DFT results

formula, space group, system, method, band gap of the HSE06 run from which G0W0 starts [eV]
orthorhombic MnSiN2, Pna2_1, start: HSE06, DFT (HSE06), 3.87
monoclinic Mn2Ge3O8, C2/m, start: HSE06, DFT (HSE06), 3.30
rhombohedral NiF3, R-3, -, DFT (HSE06), 2.41
hexagonal NiIBr, P6_3mc, -, DFT (HSE06), 2.39